Computed values

formula; symmetry; method; K_0 [GPa]
LuAsSe; Pnma; r2SCAN; 83